Computed values

AlInN₂Ti₄ (P6̄m2, No. 187), +2.4% biaxial strain in the (11-20) plane, other dimensions held by GGA-PBEsol => density of states within about 0.2 eV of the Fermi level 0.520 states/eV per atom, energy relative to the unstrained cell 17.34 meV/atom, mean in-plane stress, positive in tension 8.249 GPa
CHfMoN (R3m, No. 160) by GGA-PBEsol => density of states within about 0.2 eV of the Fermi level 0.391 states/eV per atom, mean Fermi velocity 5.102 10⁵ m/s
MnP-type FeP (Pnma) by GGA-PBEsol (remark: doubtful) => density of states within about 0.2 eV of the Fermi level 0.261 states/eV per atom
strontium iron niobate (P4/mmm, No. 123), on the lattice of Sr2AlNbO6 by LDA => density of states within about 0.2 eV of the Fermi level 0.293 states/eV per atom, spin polarisation near the Fermi level -44.34 %, largest spin moment on one atom 2.557 μB
PbSn (P4/mmm, No. 123) by GGA-PBE (remark: doubtful) => density of states within about 0.2 eV of the Fermi level 0.606 states/eV per atom, mean Fermi velocity 11.83 10⁵ m/s
ordered PtGe₀.₄Si₀.₆ (P4/mmm, No. 123) by r²SCAN => density of states within about 0.2 eV of the Fermi level 0.343 states/eV per atom
fcc hafnium by GGA-PBE => density of states within about 0.2 eV of the Fermi level 1.490 states/eV per atom, shear modulus (Hill average) 46.28 GPa, Young's modulus (Hill average) 120.7 GPa, energy relative to the hcp structure 73.26 meV/atom, Poisson's ratio (Hill average) 0.304, longitudinal speed of sound in a polycrystal 3.528 km/s; vs observed: Hf (P63/mmc): shear modulus 55.8 GPa (polycrystal average from elastic constants), Young's modulus 141 GPa (97.0 wt% Hf, 2.8 wt% Zr); Hf (hcp, P63/mmc): Poisson's ratio 0.289, longitudinal speed of sound 3671 m/s, or 3.671 km/s (293 K)
Ti3Ir3GeSi2 (P-62m), on the lattice of Ti3Co3GeSi2 by RPBE => density of states within about 0.2 eV of the Fermi level 0.536 states/eV per atom
Ir₃Ni₂Ru (P3m1, No. 156) by r²SCAN => density of states within about 0.2 eV of the Fermi level 1.177 states/eV per atom
AlBiInP (R3m, No. 160), -1.5% biaxial strain in the (0001) plane by r²SCAN (remark: doubtful) => density of states within about 0.2 eV of the Fermi level 0.012 states/eV per atom
CsLaS₆Ti₂ (P6̄m2, No. 187) by PW91 => density of states within about 0.2 eV of the Fermi level 0.256 states/eV per atom
KTiPBr (R3m) by GGA-PBEsol => density of states within about 0.2 eV of the Fermi level 0.505 states/eV per atom, mean Fermi velocity 0.963 10⁵ m/s, spin polarisation near the Fermi level 91.28 %, largest spin moment on one atom 0.767 μB
Hf₂NSe (Pmm2, No. 25) by MS2 => density of states within about 0.2 eV of the Fermi level 0.466 states/eV per atom, mean Fermi velocity 3.776 10⁵ m/s
ordered Sn₀.₃Ge₀.₆Si₀.₁ (R3m, No. 160), +1% biaxial strain in the (0001) plane by GGA-PBEsol => density of states within about 0.2 eV of the Fermi level 0.055 states/eV per atom, energy relative to the unstrained cell 1.923 meV/atom, mean in-plane stress, positive in tension 1.298 GPa
L10 PtZn (P4/mmm, No. 123), +1% biaxial strain in the (001) plane by PBEsol+SOC => density of states within about 0.2 eV of the Fermi level 0.218 states/eV per atom, mean Fermi velocity 10.47 10⁵ m/s
NiPtSi₂ (Pmn2₁, No. 31), +4.5% biaxial strain in the (010) plane by LDA => density of states within about 0.2 eV of the Fermi level 0.413 states/eV per atom
Fe₂Ni₃Pt₃ (Pmm2, No. 25) by GGA-PBEsol (remark: doubtful) => density of states within about 0.2 eV of the Fermi level 0.784 states/eV per atom
Co₃GeSi₂Ti₃ (P6̄2m, No. 189), +1.6% biaxial strain in the (0001) plane, other dimensions held by PW91 => density of states within about 0.2 eV of the Fermi level 0.839 states/eV per atom
C₂Ge₃Si₄Sn (Cm, No. 8), +1% uniaxial strain along [001] by optB88-vdW => density of states within about 0.2 eV of the Fermi level 0.054 states/eV per atom
InKPd (F4̄3m, No. 216), at 3 GPa by LDA => density of states within about 0.2 eV of the Fermi level 0.505 states/eV per atom
Ru4N (Pm-3m) by GGA-PBE => density of states within about 0.2 eV of the Fermi level 1.168 states/eV per atom
HfNbN2 (P-6m2), +1% biaxial strain in the (0001) plane by TPSS => density of states within about 0.2 eV of the Fermi level 0.379 states/eV per atom, mean Fermi velocity 4.384 10⁵ m/s
PdPt3 (Pm-3m) by GGA-PBE => density of states within about 0.2 eV of the Fermi level 1.867 states/eV per atom, mean Fermi velocity 2.921 10⁵ m/s, shear modulus (Hill average) 59.68 GPa, Young's modulus (Hill average) 164.8 GPa, elastic constant C11 287.1 GPa, elastic constant C12 202.9 GPa
FeMo₃N₄ (P2/m, No. 10), -1.5% uniaxial strain along [010] by GGA-PBE => density of states within about 0.2 eV of the Fermi level 0.592 states/eV per atom, spin polarisation near the Fermi level 0.06 %, largest spin moment on one atom 2.623 μB, energy relative to the unstrained cell 2.939 meV/atom, uniaxial stress, positive in tension -6.324 GPa